formula, case, functional, remark, titanium 2p3/2 electron binding energy below the Fermi level after calibration against a single experimental peak [eV]
bare C54-TiSi2(001), "surface Ti atom (bonded to H and 8 Si, and to C and Co of the adsorbate; level with the adsorbate-free surface's top heavy atom) beside intact adsorbed CoCp2, coverage 0.64 per nm²", PBEsol ΔSCF on r²SCAN+rVV10 geometries, "its lab check passed, but had no case like this; the thin slab distorts; the surface is metastable, as it has a lower form; partly dissociated, with a bond stretched by over 18%; its calibration, in a metal, may not carry over", 453.88
clean (100)-oriented TiN surface, "surface Ti atom (bonded to 5 N, and to F of the adsorbate; 0.1 Å above the adsorbate-free surface's top heavy atom; one of 3 alike) beside reacted NF3 (split into N (on N and Ti) and 3 × F (on Ti)), surface coverage 0.86 nm⁻²", PBEsol ΔSCF on r²SCAN+rVV10 geometries, "its lab check passed, but had no case like this; its calibration, in a metal, may not carry over; other products may be lower", 455.59